DFT results

When ordered Hf0.5Zr0.5PdSn (P-4m2, tetragonal) (superlattice with 2/2 periodicity) is calculated with DFT-PBEsol (remark: doubtful), the electron band mass is 0.50 mₑ.